Simulation summary

- the reaction Ru(CH2CHCHCH2)(CO)3(g) + 3/4 CH3CH2OH(g) → Ru(s) + 1/4 CH2CHCHCH2(g) + 3/4 CH3CHO(g) + 3 CH2CO(g): ωB97M-V with measured sublimation enthalpies (remark: this method missed its lab check) reaction enthalpy at 298 K 2.65 eV
- reaction Mo((CH3)3CN)2Cl2(g) + 2 HCHO(g) → Mo(s) + 3/2 CH3C(CH2)CH3(g) + 2 HCN(g) + 2 CO(g) + 3 H2(g) + 2 HCl(g): ωB97M-V with measured sublimation enthalpies (remark: this method missed its lab check) reaction enthalpy at 298 K 3.76 eV
- reaction Rh(C2H4)2(acac)(g) + 2 (CH3)3CNH2(g) → Rh(s) + 2 CH2CNH(g) + 2 CH2CO(g) + 9/2 C2H6(g), acac: acetylacetonate: CCSD(T) with measured sublimation enthalpies reaction enthalpy at 298 K 4.13 eV